We ran PET-OMat-S (machine-learned potential) on tetragonal Fe6PdNi in P4/mmm, #123 (remark: doubtful: it relaxed to a cell whose proportions differ from the given one's by over 8%) and found that its lowest q = 0 optical phonon frequency ν_opt (minus sign if imaginary) is 132.1 cm⁻¹.

We ran PBE+D3(BJ) on trigonal TiMoSe4 in P-3m1, #164 (at the lattice parameters of WMoSe4) and found that its mean nearest-neighbour (NN) spacing is 2.524 angstrom and its average of the 6 shortest interatomic distances from the Ti site is 2.523 angstrom.

We ran PBE on tetragonal hafnium oxide (remark: doubtful: it includes the strain energy of another functional's geometry) and found that its formation energy per atom is -3.58 eV/atom. In the lab, HfO2 (phase not stated) shows a formation enthalpy of -1145 kJ/mol (298 K).

When hexagonal W3Ru3AlSi2 in P-62m, #189 (under 8 GPa) is calculated with PBE, the DOS(E_F) is 0.783 states/eV per atom.